Computed values

Task: estimate the optB88-vdW//r2SCAN+rVV10 result for the reaction Ta(NMe2)5 → Ta(NMe2)4* + NMe2* (Ta(NMe2)5 = pentakis(dimethylamido)tantalum) at a full inhibitor layer of acetylacetone (enol) (bound by Hacac → C5H7O2* + ½ H2; 2.7 per nm²), less one molecule per cell, on bare W(110) (1.48 nm² cell) (remark: not checked against measurements; a product has no bond to the surface, and might desorb).
Answer: reaction energy to the adsorbed products, relative to the separated reactants -1.04 eV

Q: What does scalar-relativistic r2SCAN give for a two-atom system of uncharged F and Ne in free space (unrestricted formalism, lowest electronic state obtained)?
A: The net number of unpaired electrons at 0.07 Å is 1, the net number of unpaired electrons at 0.1 Å is 1, the net number of unpaired electrons at 0.125 Å is 1, the net number of unpaired electrons at 0.15 Å is 1, the net number of unpaired electrons at 0.2 Å is 1 and the net number of unpaired electrons at 0.25 Å is 1.

Q: What does a collision-limit estimate on ωB97M(2)//PBE0-D3(BJ) give for the gas-phase reaction GaMe2(nBu) → GaMe2 + nBu (remark: not checked against measurements)?
A: The log10 of an upper bound on the high-pressure rate constant in s⁻¹ at 200 °C is -13.7, the log10 of an upper bound on the high-pressure rate constant in s⁻¹ at 300 °C is -7.8 and the log10 of an upper bound on the high-pressure rate constant in s⁻¹ at 400 °C is -3.7.

Q: What does HSE06 on r2SCAN geometries give for an O atom (bonded to 2 In and 1 Ga; 3.46 Å from the defect) at an O vacancy holding two H (charge 0; as two H on metals; the missing O was bonded to 2 In, 1 Ga and 1 Zn; nearest metals Zn at 1.9 Å, Ga at 2.1 Å, In at 2.5 Å, In at 3.1 Å and In at 3.6 Å) in amorphous indium gallium zinc oxide with an atomic ratio of In:Ga:Zn = 3:2:1 (remark: such values missed their lab check; a learned potential made the glass)?
A: The ¹⁷O QCC (C_Q) is 6.02 MHz.

Q: What does ωB97M-V//ωB97X-D3(BJ) give for gaseous CdBr2 (name: cadmium dibromide)?
A: The Cd 5s contribution to the orbital occupied by the extra electron at the optimized anion geometry is 56 %, the Br 4p contribution to the orbital occupied by the extra electron at the optimized anion geometry is 27 %, the fraction of the excess-electron orbital not spanned by the occupied free-atom shells at the anion equilibrium geometry is 15 % and the root-mean-square radius of the excess electron's orbital at the optimized anion geometry is 2.3 Å.

Q: What does PBEsol with a finer k-mesh on r2SCAN+rVV10 geometries give for a short-circuited RhAl/PbTiO3/RhAl (001) heterostructure with Rh-terminated RhAl and with PbTiO3 in the tetragonal P4mm phase (16 cation planes thick, ending in TiO2 below and PbO above, CsCl-type RhAl strained to fit the film, abrupt single-domain model, at the top electrode) (remark: the same calculation in r2SCAN+rVV10 missed its lab check; the electrode is strained by up to 7.8%; carriers spilled into the film in r2SCAN+rVV10, so barriers and fields reflect a pinned band edge, not the interface; includes any change in the interface's bonding)?
A: The Φn(P away from electrode) − Φn(P toward electrode) is 0.14 eV.

Q: What does HSE06//r2SCAN+rVV10 give for initially bare diamond(100), with symmetric dimers (2×1), after adsorbing 7.9 H per nm² (1.01 nm² cell) (remark: r2SCAN+rVV10 missed its lab check on level shifts; r2SCAN+rVV10's magnetism here may be an artefact)?
A: The shift of the vacuum level from the unmodified surface, relative to the potential deep in the slab is -1.50 eV.

Task: estimate the HSE06 on r2SCAN geometries result for an O atom (bonded to 3 In and 1 Ga; 2.95 Å from the defect) at interstitial H (charge +1; as a hydroxyl; nearest metals Ga at 2.5 Å, Zn at 2.5 Å, Zn at 2.7 Å, Ga at 2.8 Å and Ga at 3.0 Å) in amorphous InGaZnO4 (remark: such values missed their lab check; a learned potential made the glass; includes a lasting rearrangement of the glass).
Answer: ¹⁷O QCC (C_Q) -2.29 MHz

Q: What does PBE0-D3(BJ) give for the gas-phase reaction Y(NEt2)3 → Y(NEt2)2 + NEt2?
A: The interatomic distance from yttrium to the nitrogen atom of the leaving ligand in the reactant is 2.173 Å, the total Wiberg-Mayer bond order to the leaving ligand is 0.83, the relaxed force constant of the dissociating bond is 200 N/m, the net charge on the dissociating ligand in the undissociated reactant from Bader analysis is -0.69 e and the vertical bond dissociation energy, electronic energy only is 368 kJ mol⁻¹.

Q: What does LAK on r2SCAN geometries give for a Zn atom (bonded to 5 O; to 4 O without the defect; 3.53 Å from the defect) at interstitial H (charge -1; as a hydroxyl; nearest metals Zn at 2.5 Å, Ga at 2.6 Å, Zn at 2.6 Å, Zn at 2.6 Å and Zn at 2.6 Å) in Ga-Zn-O in the amorphous phase (Ga:Zn at. ratio 1:1) (remark: such values missed their lab check; a learned potential made the glass; it may ionize in a larger cell; metals trap two of the electrons, and in HSE06 such forms are almost never as stable as charge +1; includes a lasting rearrangement of the glass)?
A: The nuclear quadrupole coupling constant C_Q of ⁶⁷Zn is 14.8 MHz.

Task: estimate the B3LYP-D4/C-PCM result for the first intermediate in the aqueous cleavage of the B-N bond of B(OH)2-NHB(NH2)2 (a cluster model of boron nitride) by water (3 further explicit waters, in pure water, associative path; at this point: adduct).
Answer: d(B–N) for the bond to the leaving group 1.488 Å

Q: What does HSE06 hybrid DFT give for oxygen vacancy in amorphous mixed Ga–Zn oxide, metal ratio Ga:Zn = 1:2 (sample #1 (156 atoms), Fermi level at the CBM, relative to ½O2) (remark: a learned potential made the glass; not checked against measurements)?
A: The formation energy of the most favorable site in the +2 charge state is 2.97 eV and the formation energy of the most favorable site in the 0 charge state is 2.74 eV.

Task: estimate the a collision-limit estimate on r2SCAN-D4//PBE0-D3(BJ) result for the gas-phase reaction Cu(nacnac)(C2Me2) → Cu(nacnac) + butyne (C2Me2: 2-butyne, butyne: 2-butyne, nacnac: N,N'-dimethyl-2,4-pentanediiminato) (remark: not checked against measurements).
Answer: log10 of an upper bound on the high-pressure rate constant in s⁻¹ at 200 °C 2.3, log10 of an upper bound on the high-pressure rate constant in s⁻¹ at 300 °C 5.2 and log10 of an upper bound on the high-pressure rate constant in s⁻¹ at 400 °C 7.1

Q: What does transition-state theory on HSE06-D3(BJ)//r2SCAN+rVV10 give for the reaction O-H* + Ru(tmm)(CO)3 → O-Ru(CO)3(tmm·H)* (Ru(tmm)(CO)3 = tricarbonyl(trimethylenemethane)ruthenium) at a full inhibitor layer of acetylacetone (enol) (bound by Hacac + OH* → C5H7O2* + H2O; 2.0 per nm²) on amorphous TiO2 with 4.1×10¹⁴ OH/cm² (at a gas pressure of 10 Pa, in a 1.46 nm² simulation cell) (remark: not checked against measurements; from a constrained structure, not a true saddle; one patch of a glass that a learned potential made; with estimated vibrations)?
A: The Arrhenius activation energy of the reaction from the adsorbed state at 250 °C is 1.49 eV, the log10 of the rate constant from the adsorbed state in s⁻¹ at 250 °C is -1.6, the log10(k_−1/s⁻¹) for the reverse step at 250 °C is 5.0 and the log10 of the forward rate per site in s⁻¹ at 250 °C, ignoring the reverse reaction is -7.1.

Q: What does transition-state theory on HSE06-D3(BJ)//r2SCAN+rVV10 give for the reaction N-H* + MoO2Cl2 → N-MoO2Cl* + HCl at a full inhibitor layer of dichlorodimethylsilane (bound by SiMe2Cl2 + H* → SiC2H6Cl* + HCl; 2.6 per nm²), less one molecule per cell, on amorphous Si3N4 with 4.3 NH2 and 4.3 NH per nm² (1.16 nm² cell, gas at 10 Pa) (remark: not checked against measurements; from a constrained structure, not a true saddle; its edge-sharing tetrahedra may be unusually reactive; one patch of a glass that a learned potential made; the products lie above the transition state; the slab has a lower form; with estimated vibrations)?
A: The log10 of the net turnover frequency in s⁻¹ at 250 °C, neglecting competing reactions is 2.3, the log10 of the net turnover frequency in s⁻¹ at 400 °C, neglecting competing reactions is 2.4 and the log10 of the net turnover frequency in s⁻¹ at 550 °C, neglecting competing reactions is 2.2.

Q: What does r2SCAN+rVV10 give for La-doped tetragonal (P42/nmc) Hf0.5Zr0.5O2 with La on 6.25% of cation sites and compensating vacancies on 1.56% of O sites (in-plane cell vectors of the polar phase's (111) plane scaled by 0% biaxial strain, own orientation of lowest energy, one special quasi-random Hf15Zr15La2O63 cell) (remark: the tetragonal cell is distorted, and is tetragonal only on average)?
A: The effective coordination number of La is 7.1, the average length of bonds to La is 2.426 Å, the effective coordination number of Hf is 6.4, the average length of bonds to Hf is 2.127 Å, the effective coordination number of Zr is 6.7 and the average length of bonds to Zr is 2.158 Å.